Relaxed structures from a DFT study of the etch step (*GeH)(*Si)2Si(OH) + HF(g) + HF(g) → (*GeH)(*Si)SiF(OH) + *SiH + HF(g) (HF breaking the Si-Si back bond, with a second HF as the proton's relay) on Si0.5Ge0.5(100), with OH on each dimer's Si and H on its Ge, on alternate sides of the row

They can include metastable forms, forms that only their symmetry keeps from distorting, and reference structures, such as a clean host or a free molecule. Many lattices were held, and may come from another functional. Learned potentials proposed many of the starting structures, and made any amorphous part.

A slab (2 F, 28 Ge, 26 H, 4 O and 28 Si atoms), relaxed in r2SCAN+rVV10 with the first 32 atoms held:
88
Lattice="11.0667 0 0 0 11.0667 0 0 0 27.5" pbc="T T F"
H 3.598 0.842 6.015
H 9.121 0.841 6.005
H 4.704 1.916 6.021
H 10.257 1.954 6.036
H 0.807 3.582 6.037
H 6.372 3.599 6.017
H 1.93 4.685 6.029
H 7.483 4.721 6.046
H 9.133 6.326 6.044
H 3.584 6.371 6
H 4.724 7.489 6.036
H 10.237 7.505 6.044
H 0.831 9.102 6.049
H 6.342 9.119 6.042
H 1.928 10.234 6.017
H 7.467 10.225 6.018
Ge 2.767 0 6.959
Ge 8.3 0 6.959
Si 0 2.767 6.959
Ge 5.533 2.767 6.959
Ge 2.767 5.533 6.959
Si 8.3 5.533 6.959
Si 0 8.3 6.959
Si 5.533 8.3 6.959
Si 1.383 1.383 8.343
Ge 6.917 1.383 8.343
Si 4.15 4.15 8.343
Ge 9.683 4.15 8.343
Si 1.383 6.917 8.343
Si 6.917 6.917 8.343
Ge 4.15 9.683 8.343
Ge 9.683 9.683 8.343
Si 2.718 2.811 9.672
Si 0.05 5.516 9.704
Ge 5.535 5.53 9.725
Ge 2.756 8.276 9.749
Si 8.255 8.306 9.688
Si 5.546 11.054 9.716
Ge 0.006 0.038 9.768
Ge 8.334 2.738 9.794
Ge 4.111 1.391 10.989
Ge 9.662 6.904 10.992
Si 1.359 4.126 11.132
Si 6.934 4.161 11.071
Si 1.401 9.693 11.079
Si 9.724 1.394 11.234
Ge 4.162 6.911 11.23
Ge 6.908 9.677 11.167
Ge 5.526 2.78 12.383
Si 8.279 5.543 12.366
Ge 11.056 8.309 12.396
Si 2.778 11.051 12.373
Ge 8.344 0 12.645
Si 0.037 2.76 12.583
Ge 2.715 5.483 12.618
Si 5.545 8.312 12.632
Si 1.464 1.292 13.831
Si 6.985 6.856 13.834
Si 4.106 9.768 13.843
Ge 6.836 1.443 13.946
Ge 9.635 4.232 13.862
Si 9.761 9.603 13.937
Ge 4.196 4.076 13.967
Ge 1.282 6.951 13.968
Si 0.542 10.55 15.036
Si 5.038 0.422 15.142
Ge 7.732 3.373 15.149
Si 6.017 5.124 15.109
Ge 8.797 7.764 15.145
Ge 2.302 8.843 15.122
Ge 3.276 2.15 15.177
Si 10.521 6.01 15.2
H 2.823 2.487 16.618
H 8.057 3.111 16.636
O 5.541 5.565 16.633
H 8.34 8.144 16.575
H 2.676 8.548 16.59
O 0.125 10.963 16.641
O 5.463 10.954 16.65
O 10.836 5.576 16.753
H 6.274 0.25 17.025
H 9.854 0.343 16.977
H 10.781 4.634 16.975
H 0.734 0.513 17.07
H 6.123 6.155 17.124
F 9.028 0.848 17.204
F 10.69 2.771 17.249
H 9.912 2.222 17.256

A slab (2 F, 28 Ge, 26 H, 4 O and 28 Si atoms), relaxed in r2SCAN+rVV10 with the first 32 atoms held:
88
Lattice="11.0667 0 0 0 11.0667 0 0 0 27.5" pbc="T T F"
H 3.598 0.842 6.015
H 9.121 0.841 6.005
H 4.704 1.916 6.021
H 10.257 1.954 6.036
H 0.807 3.582 6.037
H 6.372 3.599 6.017
H 1.93 4.685 6.029
H 7.483 4.721 6.046
H 9.133 6.326 6.044
H 3.584 6.371 6
H 4.724 7.489 6.036
H 10.237 7.505 6.044
H 0.831 9.102 6.049
H 6.342 9.119 6.042
H 1.928 10.234 6.017
H 7.467 10.225 6.018
Ge 2.767 0 6.959
Ge 8.3 0 6.959
Si 0 2.767 6.959
Ge 5.533 2.767 6.959
Ge 2.767 5.533 6.959
Si 8.3 5.533 6.959
Si 0 8.3 6.959
Si 5.533 8.3 6.959
Si 1.383 1.383 8.343
Ge 6.917 1.383 8.343
Si 4.15 4.15 8.343
Ge 9.683 4.15 8.343
Si 1.383 6.917 8.343
Si 6.917 6.917 8.343
Ge 4.15 9.683 8.343
Ge 9.683 9.683 8.343
Si 2.717 2.813 9.676
Si 0.053 5.515 9.706
Ge 5.531 5.532 9.723
Si 8.26 8.306 9.688
Si 5.546 11.054 9.71
Ge 0.003 0.036 9.765
Ge 8.337 2.734 9.793
Ge 2.753 8.278 9.75
Ge 4.12 1.393 10.984
Ge 9.667 6.907 10.997
Si 1.356 4.125 11.142
Si 6.933 4.16 11.059
Si 1.405 9.706 11.08
Si 9.729 1.388 11.236
Ge 4.157 6.914 11.232
Ge 6.904 9.674 11.159
Ge 5.53 2.783 12.378
Si 8.273 5.541 12.352
Ge 0.019 8.309 12.411
Si 2.795 11.051 12.37
Ge 8.303 0.034 12.644
Si 0.024 2.759 12.589
Ge 2.706 5.5 12.63
Si 5.552 8.306 12.633
Si 1.515 1.334 13.8
Ge 9.612 4.223 13.834
Si 6.959 6.812 13.831
Si 9.579 9.457 13.84
Si 4.118 9.764 13.843
Ge 6.82 1.46 13.968
Ge 4.21 4.096 13.95
Ge 1.273 6.961 14.013
H 10.506 10.184 14.914
Si 5.013 0.434 15.141
Si 6.022 5.09 15.129
Ge 3.298 2.196 15.164
Ge 7.757 3.356 15.171
Si 10.525 5.937 15.217
Ge 8.758 7.664 15.183
Ge 2.379 8.803 15.195
F 9.793 1.322 15.306
Si 0.935 10.764 15.355
H 10.32 2.026 15.956
H 2.831 2.537 16.592
H 8.132 3.06 16.638
O 5.518 5.551 16.637
H 8.291 8.151 16.571
H 2.848 8.421 16.61
O 5.378 10.905 16.641
F 11.018 2.684 16.661
O 10.846 5.371 16.712
H 10.925 4.389 16.786
O 0.802 0.147 16.902
H 0.522 1.085 17.038
H 6.161 5.971 17.217
H 5.816 0.427 17.264

A slab (2 F, 28 Ge, 26 H, 4 O and 28 Si atoms), relaxed in r2SCAN+rVV10 with the first 32 atoms held:
88
Lattice="11.0667 0 0 0 11.0667 0 0 0 27.5" pbc="T T F"
H 3.598 0.842 6.015
H 9.121 0.841 6.005
H 4.704 1.916 6.021
H 10.257 1.954 6.036
H 0.807 3.582 6.037
H 6.372 3.599 6.017
H 1.93 4.685 6.029
H 7.483 4.721 6.046
H 9.133 6.326 6.044
H 3.584 6.371 6
H 4.724 7.489 6.036
H 10.237 7.505 6.044
H 0.831 9.102 6.049
H 6.342 9.119 6.042
H 1.928 10.234 6.017
H 7.467 10.225 6.018
Ge 2.767 0 6.959
Ge 8.3 0 6.959
Si 0 2.767 6.959
Ge 5.533 2.767 6.959
Ge 2.767 5.533 6.959
Si 8.3 5.533 6.959
Si 0 8.3 6.959
Si 5.533 8.3 6.959
Si 1.383 1.383 8.343
Ge 6.917 1.383 8.343
Si 4.15 4.15 8.343
Ge 9.683 4.15 8.343
Si 1.383 6.917 8.343
Si 6.917 6.917 8.343
Ge 4.15 9.683 8.343
Ge 9.683 9.683 8.343
Si 2.717 2.808 9.677
Si 0.053 5.511 9.709
Ge 5.533 5.536 9.723
Si 8.263 8.302 9.687
Si 5.542 11.056 9.708
Ge 0.005 0.039 9.765
Ge 8.337 2.738 9.793
Ge 2.751 8.279 9.751
Ge 4.119 1.393 10.99
Ge 9.669 6.904 11.003
Si 1.351 4.114 11.146
Si 6.937 4.168 11.059
Si 1.408 9.713 11.081
Ge 6.901 9.672 11.146
Si 9.728 1.389 11.234
Ge 4.155 6.913 11.23
Ge 5.534 2.792 12.368
Si 8.286 5.531 12.368
Ge 0.005 8.331 12.404
Si 2.798 11.048 12.383
Ge 8.289 0.041 12.625
Si 0.024 2.748 12.611
Ge 2.706 5.484 12.622
Si 5.554 8.308 12.621
Si 1.515 1.315 13.836
Si 6.958 6.818 13.82
Si 9.558 9.479 13.837
Si 4.152 9.775 13.845
Ge 4.199 4.075 13.949
Ge 9.612 4.211 13.882
Ge 6.822 1.474 13.953
Ge 1.272 6.962 13.974
H 10.484 10.288 14.833
Si 5.999 5.106 15.111
Si 5.065 0.435 15.173
Ge 3.312 2.168 15.196
Ge 7.726 3.368 15.199
Si 10.513 5.996 15.19
Ge 8.736 7.697 15.179
Ge 2.431 8.757 15.163
Si 0.968 10.676 15.347
F 8.193 11.023 16.186
H 8.983 0.72 16.268
F 9.874 1.502 16.288
H 2.826 2.54 16.61
O 5.476 5.578 16.608
H 8.291 8.152 16.58
H 2.856 8.378 16.593
H 8.041 3.104 16.681
O 10.885 5.551 16.734
H 6.548 11.019 16.717
O 5.566 11.052 16.663
H 11.01 0.661 16.912
O 0.659 11.023 16.888
H 10.741 4.63 16.976
H 6.08 6.076 17.167

A slab (2 F, 28 Ge, 26 H, 4 O and 28 Si atoms), relaxed in r2SCAN+rVV10 with the first 32 atoms held:
88
Lattice="11.0667 0 0 0 11.0667 0 0 0 27.5" pbc="T T F"
H 3.598 0.842 6.015
H 9.121 0.841 6.005
H 4.704 1.916 6.021
H 10.257 1.954 6.036
H 0.807 3.582 6.037
H 6.372 3.599 6.017
H 1.93 4.685 6.029
H 7.483 4.721 6.046
H 9.133 6.326 6.044
H 3.584 6.371 6
H 4.724 7.489 6.036
H 10.237 7.505 6.044
H 0.831 9.102 6.049
H 6.342 9.119 6.042
H 1.928 10.234 6.017
H 7.467 10.225 6.018
Ge 2.767 0 6.959
Ge 8.3 0 6.959
Si 0 2.767 6.959
Ge 5.533 2.767 6.959
Ge 2.767 5.533 6.959
Si 8.3 5.533 6.959
Si 0 8.3 6.959
Si 5.533 8.3 6.959
Si 1.383 1.383 8.343
Ge 6.917 1.383 8.343
Si 4.15 4.15 8.343
Ge 9.683 4.15 8.343
Si 1.383 6.917 8.343
Si 6.917 6.917 8.343
Ge 4.15 9.683 8.343
Ge 9.683 9.683 8.343
Si 2.719 2.802 9.685
Si 0.06 5.492 9.71
Ge 5.535 5.538 9.723
Ge 2.753 8.292 9.748
Si 8.257 8.299 9.68
Si 5.515 11.064 9.712
Ge 0.009 0.045 9.767
Ge 8.349 2.739 9.79
Ge 4.085 1.381 11.033
Si 6.951 4.169 11.05
Ge 9.669 6.886 10.975
Si 1.413 9.724 11.087
Ge 6.866 9.665 11.118
Si 9.733 1.395 11.241
Si 1.362 4.093 11.167
Ge 4.158 6.93 11.22
Ge 11.057 8.321 12.343
Ge 5.546 2.796 12.352
Si 8.298 5.533 12.365
Ge 8.266 0.008 12.549
Si 2.758 11.048 12.467
Ge 2.716 5.509 12.604
Si 5.546 8.316 12.633
Si 0.047 2.718 12.664
Si 6.998 6.852 13.822
Si 9.632 9.562 13.757
Ge 6.844 1.458 13.913
Ge 4.274 4.16 13.909
Ge 9.653 4.24 13.888
Ge 1.272 6.995 13.931
Si 4.139 9.767 13.895
Si 1.519 1.3 14.007
H 10.564 10.471 14.474
Ge 3.402 2.28 15.135
Si 6.075 5.126 15.117
Ge 8.777 7.8 15.114
Si 5.076 0.471 15.167
Ge 7.772 3.343 15.164
Si 10.513 6.082 15.171
Ge 2.425 8.713 15.213
Si 1.289 10.768 15.818
F 8.401 0.05 16.464
H 2.985 8.143 16.534
H 8.339 8.212 16.537
H 2.992 2.701 16.579
H 8.159 2.99 16.618
O 5.546 5.561 16.627
H 9.321 10.949 16.583
O 5.521 0.063 16.7
F 10.942 10.715 16.661
O 10.808 5.764 16.77
H 6.474 0.024 16.858
O 2.345 0.078 17.018
H 0.545 5.285 16.989
H 6.147 6.072 17.177
H 2.416 0.975 17.363

A slab (2 F, 28 Ge, 26 H, 4 O and 28 Si atoms), relaxed in r2SCAN+rVV10 with the first 32 atoms held:
88
Lattice="11.0667 0 0 0 11.0667 0 0 0 27.5" pbc="T T F"
H 3.598 0.842 6.015
H 9.121 0.841 6.005
H 4.704 1.916 6.021
H 10.257 1.954 6.036
H 0.807 3.582 6.037
H 6.372 3.599 6.017
H 1.93 4.685 6.029
H 7.483 4.721 6.046
H 9.133 6.326 6.044
H 3.584 6.371 6
H 4.724 7.489 6.036
H 10.237 7.505 6.044
H 0.831 9.102 6.049
H 6.342 9.119 6.042
H 1.928 10.234 6.017
H 7.467 10.225 6.018
Ge 2.767 0 6.959
Ge 8.3 0 6.959
Si 0 2.767 6.959
Ge 5.533 2.767 6.959
Ge 2.767 5.533 6.959
Si 8.3 5.533 6.959
Si 0 8.3 6.959
Si 5.533 8.3 6.959
Si 1.383 1.383 8.343
Ge 6.917 1.383 8.343
Si 4.15 4.15 8.343
Ge 9.683 4.15 8.343
Si 1.383 6.917 8.343
Si 6.917 6.917 8.343
Ge 4.15 9.683 8.343
Ge 9.683 9.683 8.343
Si 2.721 2.811 9.676
Si 0.052 5.515 9.702
Ge 5.534 5.532 9.722
Ge 2.757 8.276 9.749
Si 8.251 8.306 9.691
Si 5.542 11.053 9.718
Ge 0.006 0.038 9.764
Ge 8.336 2.737 9.792
Ge 4.11 1.388 10.998
Ge 9.663 6.901 10.988
Si 1.368 4.136 11.134
Si 6.931 4.16 11.063
Si 1.405 9.699 11.074
Si 9.725 1.389 11.23
Ge 4.167 6.915 11.231
Ge 6.894 9.671 11.173
Ge 5.534 2.779 12.381
Si 8.273 5.542 12.357
Ge 11.053 8.319 12.379
Si 2.774 11.051 12.384
Si 0.048 2.76 12.568
Ge 2.736 5.489 12.63
Ge 8.335 11.06 12.633
Si 5.527 8.309 12.658
Si 1.469 1.309 13.831
Ge 9.621 4.206 13.833
Si 6.98 6.835 13.843
Ge 6.84 1.437 13.937
Si 9.754 9.599 13.91
Si 4.084 9.775 13.878
Ge 4.215 4.067 13.978
Ge 1.309 6.997 13.956
Si 6.046 5.091 15.135
Si 10.527 6.011 15.094
Ge 8.799 7.761 15.132
Si 0.444 10.647 15.058
Si 5.049 0.433 15.16
Ge 3.284 2.148 15.188
Ge 7.768 3.328 15.176
Ge 2.232 8.924 15.173
O 10.912 0.128 16.54
H 2.85 2.5 16.626
H 8.196 2.99 16.62
O 10.885 5.373 16.629
H 8.388 8.097 16.585
H 2.613 8.572 16.631
H 9.357 0.033 16.677
O 5.563 5.553 16.652
O 5.491 11.042 16.68
F 8.39 11.02 16.657
H 0.09 1.04 16.776
H 11.054 3.829 16.82
F 0.1 2.874 16.903
H 6.443 11.052 16.859
H 6.136 6.165 17.126
H 0.345 5.921 17.221

A slab (2 F, 28 Ge, 26 H, 4 O and 28 Si atoms), relaxed in r2SCAN+rVV10 with the first 32 atoms held:
88
Lattice="11.0667 0 0 0 11.0667 0 0 0 27.5" pbc="T T F"
H 3.598 0.842 6.015
H 9.121 0.841 6.005
H 4.704 1.916 6.021
H 10.257 1.954 6.036
H 0.807 3.582 6.037
H 6.372 3.599 6.017
H 1.93 4.685 6.029
H 7.483 4.721 6.046
H 9.133 6.326 6.044
H 3.584 6.371 6
H 4.724 7.489 6.036
H 10.237 7.505 6.044
H 0.831 9.102 6.049
H 6.342 9.119 6.042
H 1.928 10.234 6.017
H 7.467 10.225 6.018
Ge 2.767 0 6.959
Ge 8.3 0 6.959
Si 0 2.767 6.959
Ge 5.533 2.767 6.959
Ge 2.767 5.533 6.959
Si 8.3 5.533 6.959
Si 0 8.3 6.959
Si 5.533 8.3 6.959
Si 1.383 1.383 8.343
Ge 6.917 1.383 8.343
Si 4.15 4.15 8.343
Ge 9.683 4.15 8.343
Si 1.383 6.917 8.343
Si 6.917 6.917 8.343
Ge 4.15 9.683 8.343
Ge 9.683 9.683 8.343
Si 2.719 2.81 9.672
Si 0.051 5.514 9.703
Ge 5.532 5.533 9.724
Ge 2.756 8.277 9.749
Si 8.255 8.306 9.688
Si 5.546 11.053 9.716
Ge 0.008 0.035 9.769
Ge 8.335 2.738 9.794
Ge 4.111 1.389 10.99
Ge 9.665 6.905 10.989
Si 1.362 4.126 11.131
Si 6.931 4.163 11.066
Si 1.403 9.693 11.083
Si 9.725 1.391 11.232
Ge 4.163 6.916 11.232
Ge 6.907 9.676 11.168
Ge 5.525 2.783 12.378
Si 8.276 5.546 12.357
Ge 11.058 8.306 12.397
Si 2.78 11.051 12.38
Si 0.04 2.756 12.578
Ge 2.717 5.485 12.617
Si 5.542 8.318 12.638
Ge 8.344 11.064 12.644
Si 1.475 1.302 13.837
Ge 9.628 4.226 13.842
Si 6.988 6.859 13.831
Ge 6.834 1.444 13.938
Si 9.768 9.604 13.935
Si 4.106 9.774 13.859
Ge 4.197 4.076 13.964
Ge 1.288 6.952 13.972
Si 0.543 10.569 15.037
Ge 7.729 3.377 15.138
Si 6.015 5.128 15.103
Ge 8.808 7.758 15.143
Ge 2.294 8.849 15.133
Si 5.047 0.431 15.159
Ge 3.282 2.157 15.189
Si 10.523 5.991 15.181
O 0.199 0.024 16.628
H 2.824 2.513 16.62
H 8.06 3.128 16.626
O 5.553 5.57 16.631
H 8.359 8.131 16.579
H 2.659 8.555 16.604
O 10.836 5.512 16.729
O 5.501 10.996 16.663
H 10.848 1.399 16.888
H 10.788 4.564 16.912
H 6.378 0.208 16.961
F 10.363 2.245 17.07
H 6.109 6.206 17.093
H 10.636 10.535 17.108
F 8.402 0.526 17.221
H 8.91 1.325 17.181

A slab (2 F, 28 Ge, 26 H, 4 O and 28 Si atoms), relaxed in r2SCAN+rVV10 with the first 32 atoms held:
88
Lattice="11.0667 0 0 0 11.0667 0 0 0 27.5" pbc="T T F"
H 3.598 0.842 6.015
H 9.121 0.841 6.005
H 4.704 1.916 6.021
H 10.257 1.954 6.036
H 0.807 3.582 6.037
H 6.372 3.599 6.017
H 1.93 4.685 6.029
H 7.483 4.721 6.046
H 9.133 6.326 6.044
H 3.584 6.371 6
H 4.724 7.489 6.036
H 10.237 7.505 6.044
H 0.831 9.102 6.049
H 6.342 9.119 6.042
H 1.928 10.234 6.017
H 7.467 10.225 6.018
Ge 2.767 0 6.959
Ge 8.3 0 6.959
Si 0 2.767 6.959
Ge 5.533 2.767 6.959
Ge 2.767 5.533 6.959
Si 8.3 5.533 6.959
Si 0 8.3 6.959
Si 5.533 8.3 6.959
Si 1.383 1.383 8.343
Ge 6.917 1.383 8.343
Si 4.15 4.15 8.343
Ge 9.683 4.15 8.343
Si 1.383 6.917 8.343
Si 6.917 6.917 8.343
Ge 4.15 9.683 8.343
Ge 9.683 9.683 8.343
Si 2.722 2.809 9.67
Si 0.05 5.517 9.705
Ge 5.538 5.527 9.724
Ge 2.754 8.277 9.747
Si 8.256 8.305 9.688
Si 5.551 11.049 9.719
Ge -0.001 0.041 9.766
Ge 8.333 2.738 9.793
Ge 4.119 1.393 10.988
Ge 9.662 6.906 10.995
Si 1.362 4.123 11.126
Si 6.936 4.158 11.075
Si 1.397 9.698 11.07
Si 9.712 1.391 11.236
Ge 4.167 6.917 11.222
Ge 6.916 9.675 11.174
Ge 5.536 2.772 12.392
Si 8.276 5.545 12.368
Ge 11.042 8.334 12.394
Si 2.773 11.057 12.359
Si 0.03 2.761 12.569
Ge 2.731 5.479 12.602
Si 5.55 8.307 12.634
Ge 8.34 0 12.666
Si 1.456 1.3 13.814
Si 6.985 6.847 13.848
Si 4.116 9.786 13.823
Ge 9.637 4.232 13.856
Ge 1.289 6.954 13.925
Ge 6.82 1.426 13.979
Ge 4.212 4.086 13.968
Si 9.759 9.609 13.97
Si 0.568 10.555 15.036
Si 6.059 5.09 15.137
Ge 2.314 8.838 15.076
Si 4.978 0.45 15.17
Ge 3.243 2.178 15.16
Ge 7.767 3.338 15.169
Si 10.544 6.028 15.161
Ge 8.796 7.757 15.155
H 2.787 2.516 16.597
H 8.162 3.048 16.634
H 8.366 8.101 16.596
H 2.659 8.567 16.566
O 5.27 0 16.723
O 5.768 5.483 16.721
O 11.035 5.612 16.686
O 0.335 10.954 16.687
H 5.137 6.19 16.891
F 7.952 10.915 16.897
H 6.21 10.994 16.963
H 10.415 5.105 17.221
H 8.572 0.478 17.278
H 10.467 0.76 17.315
H 0.972 10.561 17.293
F 9.74 1.305 17.723

A slab (2 F, 28 Ge, 26 H, 4 O and 28 Si atoms), relaxed in r2SCAN+rVV10 with the first 32 atoms held:
88
Lattice="11.0667 0 0 0 11.0667 0 0 0 27.5" pbc="T T F"
H 3.598 0.842 6.015
H 9.121 0.841 6.005
H 4.704 1.916 6.021
H 10.257 1.954 6.036
H 0.807 3.582 6.037
H 6.372 3.599 6.017
H 1.93 4.685 6.029
H 7.483 4.721 6.046
H 9.133 6.326 6.044
H 3.584 6.371 6
H 4.724 7.489 6.036
H 10.237 7.505 6.044
H 0.831 9.102 6.049
H 6.342 9.119 6.042
H 1.928 10.234 6.017
H 7.467 10.225 6.018
Ge 2.767 0 6.959
Ge 8.3 0 6.959
Si 0 2.767 6.959
Ge 5.533 2.767 6.959
Ge 2.767 5.533 6.959
Si 8.3 5.533 6.959
Si 0 8.3 6.959
Si 5.533 8.3 6.959
Si 1.383 1.383 8.343
Ge 6.917 1.383 8.343
Si 4.15 4.15 8.343
Ge 9.683 4.15 8.343
Si 1.383 6.917 8.343
Si 6.917 6.917 8.343
Ge 4.15 9.683 8.343
Ge 9.683 9.683 8.343
Si 2.719 2.811 9.672
Si 0.05 5.516 9.703
Ge 5.534 5.532 9.725
Ge 2.756 8.276 9.748
Si 8.255 8.305 9.688
Si 5.546 11.053 9.716
Ge 0.006 0.038 9.767
Ge 8.334 2.738 9.793
Ge 4.112 1.391 10.989
Ge 9.663 6.904 10.991
Si 1.36 4.126 11.13
Si 6.934 4.162 11.07
Si 1.401 9.694 11.076
Si 9.724 1.394 11.231
Ge 4.162 6.914 11.23
Ge 6.907 9.676 11.167
Ge 5.525 2.782 12.382
Si 8.28 5.543 12.364
Ge 11.056 8.311 12.393
Si 2.778 11.052 12.371
Ge 8.343 -0.001 12.641
Si 0.036 2.761 12.578
Ge 2.716 5.484 12.618
Si 5.544 8.312 12.634
Si 1.463 1.294 13.825
Si 6.985 6.853 13.834
Si 4.104 9.77 13.843
Ge 6.835 1.442 13.94
Ge 9.637 4.232 13.856
Si 9.76 9.603 13.934
Ge 4.197 4.078 13.969
Ge 1.284 6.955 13.963
Si 0.536 10.559 15.033
Si 5.037 0.424 15.14
Ge 7.737 3.368 15.143
Si 6.023 5.119 15.111
Ge 8.8 7.762 15.141
Ge 2.296 8.85 15.122
Ge 3.274 2.15 15.173
Si 10.525 6.011 15.192
H 2.821 2.485 16.615
H 8.069 3.104 16.629
O 5.564 5.554 16.642
H 8.349 8.138 16.574
H 2.663 8.554 16.591
O 0.118 10.991 16.632
O 5.465 10.963 16.65
O 10.851 5.576 16.742
H 6.291 0.239 17.01
H 9.837 0.342 16.988
H 0.703 0.58 17.037
H 10.791 4.636 16.97
H 6.159 6.128 17.135
F 9.014 0.838 17.237
H 9.897 2.221 17.289
F 10.677 2.767 17.279

A slab (1 F, 28 Ge, 25 H, 4 O and 28 Si atoms), relaxed in r2SCAN+rVV10 with the first 32 atoms held:
86
Lattice="11.0667 0 0 0 11.0667 0 0 0 27.5" pbc="T T F"
H 3.598 0.842 6.015
H 9.121 0.841 6.005
H 4.704 1.916 6.021
H 10.257 1.954 6.036
H 0.807 3.582 6.037
H 6.372 3.599 6.017
H 1.93 4.685 6.029
H 7.483 4.721 6.046
H 9.133 6.326 6.044
H 3.584 6.371 6
H 4.724 7.489 6.036
H 10.237 7.505 6.044
H 0.831 9.102 6.049
H 6.342 9.119 6.042
H 1.928 10.234 6.017
H 7.467 10.225 6.018
Ge 2.767 0 6.959
Ge 8.3 0 6.959
Si 0 2.767 6.959
Ge 5.533 2.767 6.959
Ge 2.767 5.533 6.959
Si 8.3 5.533 6.959
Si 0 8.3 6.959
Si 5.533 8.3 6.959
Si 1.383 1.383 8.343
Ge 6.917 1.383 8.343
Si 4.15 4.15 8.343
Ge 9.683 4.15 8.343
Si 1.383 6.917 8.343
Si 6.917 6.917 8.343
Ge 4.15 9.683 8.343
Ge 9.683 9.683 8.343
Si 2.727 2.803 9.665
Si 0.039 5.543 9.695
Ge 5.534 5.53 9.725
Ge 2.744 8.278 9.746
Si 8.26 8.303 9.699
Si 5.565 11.043 9.728
Ge 11.064 0.041 9.765
Ge 8.333 2.726 9.791
Ge 4.122 1.38 10.99
Ge 9.669 6.922 11.025
Si 6.935 4.147 11.061
Si 1.371 4.161 11.076
Si 1.376 9.689 11.076
Si 9.721 1.389 11.242
Ge 4.155 6.921 11.217
Ge 6.939 9.674 11.207
Si 2.762 11.039 12.35
Ge 5.54 2.762 12.387
Si 8.271 5.527 12.356
Si 0.034 2.835 12.497
Ge 11.058 8.336 12.451
Ge 2.724 5.473 12.596
Si 5.521 8.312 12.632
Ge 8.394 11.055 12.727
Si 1.491 1.413 13.685
Si 6.923 6.797 13.8
Si 4.06 9.763 13.844
Ge 9.627 4.217 13.855
Ge 6.823 1.418 13.973
Ge 4.201 4.066 13.957
Ge 1.296 6.92 13.951
Si 9.777 9.551 14.077
H 0.522 0.536 14.417
Si 4.973 0.423 15.139
Ge 3.237 2.168 15.148
Si 6.02 5.077 15.122
Ge 8.699 7.684 15.107
Ge 7.757 3.328 15.171
Si 10.495 6.01 15.16
Ge 2.401 8.701 15.206
Si 0.328 9.801 15.853
H 0.641 0.877 16.508
H 3.022 8.163 16.516
H 2.743 2.507 16.574
H 8.175 2.999 16.624
O 5.556 5.544 16.642
H 8.239 8.002 16.551
O 10.827 5.518 16.703
O 5.312 10.909 16.653
O 0.347 0.03 16.855
F 10.93 8.666 16.923
H 6.119 6.184 17.09
H 5.73 0.444 17.276
H 11.05 6.231 17.312

A slab (1 F, 28 Ge, 25 H, 4 O and 28 Si atoms), relaxed in r2SCAN+rVV10 with the first 32 atoms held:
86
Lattice="11.0667 0 0 0 11.0667 0 0 0 27.5" pbc="T T F"
H 3.598 0.842 6.015
H 9.121 0.841 6.005
H 4.704 1.916 6.021
H 10.257 1.954 6.036
H 0.807 3.582 6.037
H 6.372 3.599 6.017
H 1.93 4.685 6.029
H 7.483 4.721 6.046
H 9.133 6.326 6.044
H 3.584 6.371 6
H 4.724 7.489 6.036
H 10.237 7.505 6.044
H 0.831 9.102 6.049
H 6.342 9.119 6.042
H 1.928 10.234 6.017
H 7.467 10.225 6.018
Ge 2.767 0 6.959
Ge 8.3 0 6.959
Si 0 2.767 6.959
Ge 5.533 2.767 6.959
Ge 2.767 5.533 6.959
Si 8.3 5.533 6.959
Si 0 8.3 6.959
Si 5.533 8.3 6.959
Si 1.383 1.383 8.343
Ge 6.917 1.383 8.343
Si 4.15 4.15 8.343
Ge 9.683 4.15 8.343
Si 1.383 6.917 8.343
Si 6.917 6.917 8.343
Ge 4.15 9.683 8.343
Ge 9.683 9.683 8.343
Si 2.728 2.801 9.664
Si 0.038 5.546 9.695
Ge 5.535 5.529 9.725
Ge 2.742 8.279 9.745
Si 8.26 8.304 9.7
Si 5.568 11.043 9.731
Ge 11.062 0.043 9.765
Ge 8.334 2.724 9.79
Ge 4.123 1.379 10.991
Ge 9.671 6.928 11.03
Si 6.936 4.145 11.06
Si 1.367 4.159 11.07
Si 1.379 9.695 11.073
Si 9.72 1.39 11.246
Ge 4.153 6.921 11.212
Ge 6.946 9.677 11.213
Ge 5.54 2.762 12.388
Si 8.265 5.532 12.355
Si 2.752 11.05 12.353
Si 0.039 2.832 12.494
Ge 11.058 8.351 12.452
Ge 2.732 5.456 12.584
Si 5.515 8.314 12.627
Ge 8.405 11.053 12.744
Si 1.467 1.403 13.701
Ge 9.621 4.21 13.849
Si 6.907 6.795 13.798
Si 4.054 9.765 13.837
Ge 1.305 6.917 13.923
Ge 6.812 1.407 13.978
Ge 4.197 4.055 13.964
Si 9.797 9.552 14.107
H 0.481 0.532 14.395
Si 4.951 0.426 15.145
Si 6.029 5.063 15.128
Si 10.488 6.039 15.113
Ge 8.673 7.695 15.097
Ge 3.211 2.166 15.154
Ge 7.751 3.319 15.167
Ge 2.417 8.675 15.208
Si 0.334 9.702 15.927
H 8.24 7.982 16.55
H 3.077 8.084 16.482
H 2.75 2.521 16.583
H 8.173 3.015 16.628
F 0.432 0.053 16.662
O 5.755 5.474 16.711
O 10.971 5.793 16.7
O 5.289 10.9 16.655
H 5.211 6.25 16.877
H 11.063 7.777 17.135
O 10.928 8.736 17.163
H 5.637 0.449 17.307
H 10.344 5.342 17.277
